PBEsol ΔSCF on r2SCAN+rVV10 geometries run on a-HfO2 (6.7 OH/nm²), C atom (bonded to 3 H and O; one of 4 alike) of intact adsorbed Hf(OMe)4, coverage 0.84 per nm² (remark: its lab check passed, but had no case like this; one small patch, and a learned potential made the glass) finished: BE(C 1s) relative to E_vac of the surface prior to adsorption (single-line experimental calibration) = 290.56 eV
r2SCAN ΔSCF on r2SCAN+rVV10 geometries run on dried a-SiO2 slab with a free OH coverage of 1.4 nm⁻² and strained Si exposed at the surface, C atom (bonded to 2 H and 2 C; C-C 1.51 to 1.53 Å) of intact adsorbed BuOH, coverage 0.69 per nm² (remark: its lab check passed, but had no case like this; one small patch, and a learned potential made the glass; the surface is metastable, as it has a lower form) finished: BE(C 1s) relative to E_vac of the surface prior to adsorption (single-line experimental calibration) = 291.48 eV
r2SCAN ΔSCF on r2SCAN+rVV10 geometries run on TiN(111) slab capped by a complete O plane in place of the next N plane, with one O–H bond per three capping O atoms, C atom (bonded to 3 H and Al; one of 3 alike) of intact adsorbed AlMe3, coverage 1.08 per nm² (remark: its lab check passed, but had no case like this; an idealized termination; the hole is probably overscreened in this small cell) finished: Fermi-referenced C 1s XPS binding energy calibrated to a single measured peak = 283.57 eV
PBEsol ΔSCF on r2SCAN+rVV10 geometries run on bare CoSi2(111), ending in a Si-Co-Si trilayer, C atom (bonded to 2 H, N and C; one of 4 alike) of intact adsorbed Hf(NEtMe)4, coverage 0.91 per nm² (remark: its lab check passed, but had no case like this; the hole is probably overscreened in this small cell; a charge-transfer final state, so the main line may lie higher) finished: Fermi-referenced C 1s XPS binding energy calibrated to a single measured peak = 286.32 eV
PBEsol ΔSCF on r2SCAN+rVV10 geometries run on bare RuAl(110), C atom (in C4H10AlO; bonded to 3 H and C; one of 2 alike) of reacted AlMe2(OiPr) (split into C4H10AlO (on Al and Ru) and CH3 (on Ru)), coverage 1.00 per nm² (remark: its lab check passed, but had no case like this; other products may be lower) finished: Fermi-referenced C 1s XPS binding energy calibrated to a single measured peak = 284.65 eV
r2SCAN ΔSCF on r2SCAN+rVV10 geometries run on clean Cu(111) surface, C atom (bonded to 2 H and O, and to Cu of the surface) of intact adsorbed HCHO, coverage 1.14 per nm² finished: Fermi-referenced C 1s XPS binding energy calibrated to a single measured peak = 284.23 eV
r2SCAN ΔSCF on r2SCAN+rVV10 geometries run on gaseous tetrakis(tert-butoxo)titanium (Ti(OtBu)4), C atom (bonded to O and 3 C; one of 4 alike), isolated molecule finished: C 1s core-electron binding energy (CEBE) relative to vacuum after calibration to a single measured line = 291.73 eV, ΔEB(C 1s) relative to C bound to 4 H in CH4(g) = 0.89 eV, C 1s BE shift, initial-state part (reference: C bonded to 4 H in gas-phase CH4) = 2.23 eV, core-hole screening part of the C 1s CLS relative to C coordinated to 4 H in an isolated CH4 molecule = -1.34 eV
r2SCAN ΔSCF on r2SCAN+rVV10 geometries run on pristine α-Al2O3(0001), C atom (bonded to 3 H and Si; one of 3 alike) of intact adsorbed SiHMe3, coverage 0.73 per nm² (remark: its lab check passed, but had no case like this; at best metastable, as a reacted form is lower) finished: BE(C 1s) relative to E_vac of the surface prior to adsorption (single-line experimental calibration) = 289.61 eV
r2SCAN ΔSCF on r2SCAN+rVV10 geometries run on clean Ru(0001) surface, C atom (in CH3Al; bonded to 3 H and Al) of reacted AlMe2Cl (split into CH3Al (on Ru), CH3 (on Ru) and Cl (on Ru)), coverage 0.99 per nm² (remark: its lab check passed, but had no case like this; other products may be lower) finished: Fermi-referenced C 1s XPS binding energy calibrated to a single measured peak = 283.39 eV
HSE06 ΔSCF on r2SCAN+rVV10 geometries run on pristine (0001) facet of β-phase Si3N4, C atom (in C3H9Si; bonded to 3 H and Si; C-Si 1.87 Å) of the adsorbed product of the step SiMe3(NMe2) → SiMe3* + NMe2*, coverage 0.67 per nm² (remark: its lab check passed, but had no case like this; the surface is metastable, as it has a lower form; the product may have lower forms) finished: BE(C 1s) relative to E_vac of the surface prior to adsorption (single-line experimental calibration) = 289.78 eV
PBEsol ΔSCF on r2SCAN+rVV10 geometries run on clean Mo(110) surface, C atom (bonded to H and 2 C; one of 2 alike) of intact adsorbed RuCp2, coverage 0.89 per nm² (remark: its lab check passed, but had no case like this; partly dissociated, with a bond stretched by over 18%) finished: Fermi-referenced C 1s XPS binding energy calibrated to a single measured peak = 284.00 eV
HSE06 ΔSCF on r2SCAN+rVV10 geometries run on pristine p(2×2)-reconstructed Ge(100) with buckled dimers, C atom (in C5MoO5; bonded to O and Mo; one of 5 alike) of reacted Mo(CO)6 (split into C5MoO5 (on Ge) and CO (on Ge)), coverage 0.78 per nm² (remark: its lab check passed, but had no case like this; other products may be lower; less sure, as electrons probably drifted into a level that the hole pulls down) finished: BE(C 1s) relative to E_vac of the surface prior to adsorption (single-line experimental calibration) = 291.70 eV
r2SCAN ΔSCF on r2SCAN+rVV10 geometries run on gaseous ethylbenzene (PhEt), C atom (bonded to 3 H and C), isolated molecule finished: C 1s core-electron binding energy (CEBE) relative to vacuum after calibration to a single measured line = 290.45 eV, ΔEB(C 1s) relative to C bound to 4 H in CH4(g) = -0.39 eV, C 1s BE shift, initial-state part (reference: C bonded to 4 H in gas-phase CH4) = 0.35 eV, core-hole screening part of the C 1s CLS relative to C coordinated to 4 H in an isolated CH4 molecule = -0.74 eV
r2SCAN ΔSCF on r2SCAN+rVV10 geometries run on bare a-InGaZnO4 surface, C atom (in C4H10Ga; bonded to 2 H, C and Ga; C-C 1.53 Å, C-Ga 1.96 Å) of reacted GaEt3 (split into C4H10Ga (on O) and C2H5 (on Ga)), coverage 0.86 per nm² (remark: its lab check passed, but had no case like this; one small patch, and a learned potential made the glass; other products may be lower) finished: BE(C 1s) relative to E_vac of the surface prior to adsorption (single-line experimental calibration) = 289.02 eV
PBEsol ΔSCF on r2SCAN+rVV10 geometries run on gaseous diethylselenium (SeEt2), C atom (bonded to 2 H, C and Se; one of 2 alike), isolated molecule (remark: its lab check passed, but lacked some of these elements) finished: C 1s core-electron binding energy (CEBE) relative to vacuum after calibration to a single measured line = 290.90 eV, ΔEB(C 1s) relative to C bound to 4 H in CH4(g) = 0.06 eV
RPBE ΔSCF on r2SCAN+rVV10 geometries run on clean NiAl(110), C atom (bonded to O and Ni; one of 2 alike) of intact adsorbed Ni(CO)4, coverage 1.08 per nm² (remark: its lab check passed, but had no case like this; partly dissociated, with a bond stretched by over 18%; at best metastable, as a reacted form is lower) finished: Fermi-referenced C 1s XPS binding energy calibrated to a single measured peak = 286.27 eV
r2SCAN ΔSCF on r2SCAN+rVV10 geometries run on bare (001) surface of C54-TiSi2, C atom (bonded to 2 F and C, and to Si of the surface) of intact adsorbed hexafluorobutadiene, coverage 0.64 per nm² (remark: its lab check passed, but had no case like this; the thin slab distorts; the surface is metastable, as it has a lower form; at best metastable, as a reacted form is lower) finished: Fermi-referenced C 1s XPS binding energy calibrated to a single measured peak = 288.33 eV
PBEsol ΔSCF on r2SCAN+rVV10 geometries run on clean Ir(111) surface, C atom (bonded to O and 2 C, and to Ir of the surface; C-O 1.40 Å, C-C 1.44 to 1.52 Å, C-surface Ir 2.12 Å) of intact adsorbed hexafluoroacetylacetone (enol), coverage 0.98 per nm² (remark: its lab check passed, but had no case like this) finished: Fermi-referenced C 1s XPS binding energy calibrated to a single measured peak = 286.11 eV
PBEsol ΔSCF on r2SCAN+rVV10 geometries run on Si(111), with one H on each top Si atom, C atom (in C3H9Si; bonded to 3 H and Si; one of 3 alike) of the adsorbed product of the step Si-H* + SiMe3(NMe2) → Si-SiMe3* + HNMe2, coverage 0.87 per nm² (remark: its lab check passed, but had no case like this; the product may have lower forms) finished: BE(C 1s) relative to E_vac of the surface prior to adsorption (single-line experimental calibration) = 288.76 eV
HSE06 ΔSCF on r2SCAN+rVV10 geometries run on clean MgO(100), C atom (bonded to 3 H and C; one of 2 alike) of intact adsorbed acetylacetone (enol), coverage 0.71 per nm² (remark: at best metastable, as a reacted form is lower) finished: BE(C 1s) relative to E_vac of the surface prior to adsorption (single-line experimental calibration) = 290.54 eV